Calculated properties

r²SCAN+rVV10 with PBEsol's Born charges and ε∞ predicts that a rutile TiO2/SnO2 (100) superlattice (2 and 2 cation planes in turn, stress-free, space group Pc, the ideal rutile cell's axes, single domain at 0 K and fixed strain) (remark: this method missed its lab check; the cell is polar, so this may be a frozen ferroelectric's response; undoped rutile TiO2 comes out much too soft) has a dielectric constant κ normal to the layers, averaged over the field range ±1 MV/cm of 20.7, an out-of-plane ΔP at E = 1 MV/cm of 1.75 μC cm⁻² and a capacitive energy density with an electric field of 1 MV/cm across the layers of 0.87 J/cm³. optB88-vdW//rev-vdW-DF2 gives Zr(CH3NCH2)(N(CH3)2)2Cp adsorbed on Si-terminated ZrSi2(021) (axes c < a < b) (remark: the same calculation in rev-vdW-DF2 missed its lab check) a formation energy relative to Zr(s), CH4(g), NH3(g) and H2(g) of 6.88 eV. LDA predicts that wurtzite AlN doped with Sc (33.3% of all cation sites), with the dopants filling adjacent c-planes in sequence (monodomain state, Al32Sc16N48 cell at its equilibrium lattice parameters) has an e33 of 1.82 C/m2, an e31 of -0.58 C/m2, an e15 of -0.40 C/m2 and a substrate-clamped piezoelectric coefficient (e31,f) of -1.54 C/m2. r2SCAN predicts that an O atom (bonded to 1 Ga and 3 Zn; 3.37 Å from the defect) at interstitial H (charge -1; as a hydroxyl; nearest metals Ga at 2.4 Å, Zn at 2.6 Å, In at 2.9 Å, Zn at 3.0 Å and Zn at 3.0 Å) in amorphous In-Ga-Zn oxide (In:Ga:Zn = 1:3:2) (remark: not checked against measurements; a learned potential made the glass; metals trap two of the electrons, and in HSE06 such forms are almost never as stable as charge +1; includes a lasting rearrangement of the glass; without the cell's charged background, about 0.2 eV higher per unit of positive charge; with the core hole its sign may differ) has an initial-state ΔBE(O 1s) vs. the O mean in the defect-free film of 0.09 eV and a change in the atom's initial-state O 1s binding energy on introducing the defect of -0.43 eV. PBE0-D3(BJ)//ωB97X-D3(BJ) gives the gas-phase dissociative ionization e⁻ + GaHMe → GaMe + H⁺ + 2 e⁻ (remark: not checked against measurements) a thermochemical reaction threshold ΔE(0 K) of 15.24 eV. r2SCAN gives a Ga atom (bonded to 4 O; 3.75 Å from the defect) at an O vacancy holding two H (charge +2; as one H on metal and a hydroxyl; the missing O was bonded to 3 Ga; nearest metals Ga at 1.8 Å, Ga at 1.9 Å, Ga at 2.2 Å, Ga at 3.4 Å and Ga at 3.7 Å) in a-GaZnO (Ga:Zn = 5:1) (remark: such values missed their lab check; a learned potential made the glass) a ⁷¹Ga NMR quadrupolar coupling parameter C_Q of -18.2 MHz and an EFG asymmetry parameter η of 0.63. ωB97M-V//ωB97X-D3(BJ) gives the gas-phase dissociative electron attachment e⁻ + CuCl(PH3) → Cu(PH3)⁻ (as loosely held pieces) + Cl (remark: not checked against measurements) a thermochemical reaction threshold ΔE(0 K) of 4.19 eV. r²SCAN+rVV10 on rev-vdW-DF2 geometries predicts that an ordered monolayer of the thiol C12H10S (R-SH → RS* + H*, R = biphenyl-4-yl, H* on a surface anion) on bare monoclinic HfO2(-111) (remark: this kind of calculation missed its lab check; at one density or more, protons moved, so the layer isn't quite the equation's product) has a surface coverage giving the lowest energy per molecule, out of 2.29 and 4.58 of 2.29 molecules/nm². transition-state theory with Eckart tunneling on PW6B95-D3(BJ)//ωB97X-D3(BJ) predicts that the gas-phase reaction WCl5 + cyclo[NHSiH2NHSiH2] → W(NHSiH2NHSiH2Cl)Cl4 (second reactant: a molecular model of a silazane ring of two Si; surface modeled: silicon nitride) (remark: not checked against measurements; a structure keeps a stray imaginary mode; overstated, as the saddle lies below the reactants; strong spin-orbit coupling is left out) has a log10 of the bimolecular rate constant in cm³/(molecule·s) at 100 °C (high-pressure limit) of -9.6, a log10 of the bimolecular rate constant in cm³/(molecule·s) at 200 °C (high-pressure limit) of -9.6, a log10 of the bimolecular rate constant in cm³/(molecule·s) at 300 °C (high-pressure limit) of -10.0 and a log10 of the bimolecular rate constant in cm³/(molecule·s) at 400 °C (high-pressure limit) of -10.7. harmonic transition-state theory on optB88-vdW//rev-vdW-DF2 predicts that SiH2I2* → SiHI2* + H* on Si-terminated CoSi2(111) with 16.1 Si/nm² preadsorbed (slab cell with a surface area of 1.12 nm²) (remark: the same calculation in rev-vdW-DF2 missed its lab check on clean surfaces' barriers) has a base-10 logarithm of the forward reaction rate constant in s⁻¹ at 200 °C of 7.5, a base-10 logarithm of the forward reaction rate constant in s⁻¹ at 300 °C of 8.4, a base-10 logarithm of the forward reaction rate constant in s⁻¹ at 400 °C of 9.0, a common logarithm of the rate constant of the back reaction in s⁻¹ per site, at 300 °C and unit coverages of 1.2 and a log10 of the reactive sticking coefficient at 300 °C of -3.3. PBEsol gives the band of the symmetric N-C stretch of CH3 bonded to N (mixed with the rock of CH3 bonded to N; one mode per cell) at the reacting site after the step N-H* + SiMe3(NMe2) → N-SiMe2(NMe2)* + CH4 on β-Si3N4(0001) with 6.0 NH2 and 6.0 NH per nm² (1.5 nm² cell) (remark: not checked against measurements; the product may have lower forms; rough, from few k-points) an in-plane IR intensity per cell (x + y) of 120 km/mol. PBE0-D3(BJ)/SMD//B3LYP-D4 predicts that the aqueous oxidation of the Si-Si bond of Si(SiH3)(NH2)(OH)-SiH3 (a cluster model of silicon with nitrogen) by HO2⁻ (reactants plus 3 explicit H2O, etchant conc. 1 M, multistep oxidative route) (remark: this method missed its lab check) has a ΔG‡ at 25 °C (maximum rise in G from the reactants or any prior minimum) of 35.7 kJ/mol and a base-10 logarithm of the per-bond Eyring rate in s⁻¹ at 25 °C and an etchant concentration of 1 mol L⁻¹ of 6.5. r²SCAN + Landauer transport gives interstitial F at the Σ3 (112)[1-10] STGB in CsCl-structured NiAl (with 2.49 solute atoms per square nanometre) (remark: this method missed its lab check on pure metals' clean boundaries; the solute changed the boundary's structure; may not be converged) a solute contribution to the specific grain boundary resistance of 0.149 fΩ m², a Sharvin-corrected specific resistance of 0.440 fΩ m², a ⟨R⟩, average electron reflection probability of 31.5 % and a G/A (Landauer) of 0.7168 ×10¹⁵ S/m². r²SCAN+rVV10 predicts that wurtzite GaN doped with 45.8% Sc on the cation sites (zero stress, single Ga26Sc22N48 SQS, lowest-energy unconstrained switching path found, 48 f.u. reversed) (remark: not checked against measurements) has a polarization reversal barrier of 68.8 meV per formula unit. HSE06 ΔSCF on r²SCAN geometries gives the complex formed by a substitutional F impurity at the O site and a substitutional Ge impurity at the Al site in alpha-Al2O3 (charge 0, atom: F with 3 Al at 1.79 to 2.08 Å, 1 O at 2.26 Å and 1 Ge at 2.33 Å, part of the defect) (remark: such values missed their lab check, which had only other elements) a F 1s XPS chemical shift vs. F on the O site (q = +1) of -1.30 eV. ωB97X-D3(BJ) predicts that gaseous MgClI (name: chloroiodomagnesium) has a Mg partial atomic charge (Hirshfeld) of 0.63 e, a Cl partial atomic charge (Hirshfeld) of -0.36 e and an I partial atomic charge (Hirshfeld) of -0.28 e.